DFT results

| crystal | space group | case | functional | remark | result |
|---|---|---|---|---|---|
| CoCu6Al | Pmmm | Fe_Co defect, substitution level 1/4 | HSEsol | - | DOS near EF (about ±0.4 eV) 0.263 states/eV per atom; electron spin polarization in an energy window around EF -1.10 %; total spin magnetic moment of the cell 1.327 μ_B; largest local spin magnetic moment μ_spin 3.438 μ_B |
| AgCu2I4 | I-4 | Te_I defect, substitution level 1/20 | LDA | doubtful: it includes the strain energy of another functional's geometry | substitution energy E_sub 1.3 eV |
| Zr4InGeN2 | P-6m2 | Ge_In^0 defect, 32-atom supercell | r²SCAN | - | mean radial displacement of the defect's first coordination shell (positive outward) -0.031 Å; largest host-atom relaxation distance 0.069 Å |
| MgAg2GeTe4(100) surface | I-42m | 6.3 Å thick layer | WC | - | VBM depth below vacuum 5.4 eV |
| LiZrRhSn | F-43m | v_Sn^0 defect, pure-element reservoirs, 32-atom supercell | rev-vdW-DF2 | doubtful: it includes the strain energy of another functional's geometry | energy of formation 4.4 eV |
| AlInGa2O6 | P31 | - | MACE-MPA-0 (machine-learned potential) | - | bulk modulus B0 60 GPa |
| Zr2GaC | P63/mmc | - | SevenNet-0 (machine-learned potential) | - | enthalpy of formation -0.8 eV/atom |
| Na4Ag2SbBi | Amm2 | - | PBEsol | - | Debye temperature derived from elastic moduli 191.6 K |